* VOF3 (vanadium oxytrifluoride) [P41, no. 76]: PBE+D3(BJ) energy relative to the Pnc2 phase -101.5 meV atom⁻¹